RPBE ΔSCF on r2SCAN+rVV10 geometries predicts that a surface Co atom (bonded to 9 Co, and to 3 C of the adsorbate; level with the adsorbate-free surface's top heavy atom) beside intact adsorbed Mo(C6H6)2 on pristine cobalt (0001) substrate (adsorbate coverage of 1.19 per nm²) (remark: its lab check passed, but had no case like this; partly dissociated, with a bond stretched by over 18%; about the mean of a spin-split line) has a core-level Co 2p3/2 binding-energy shift (relative to the substrate's own line) of -0.01 eV.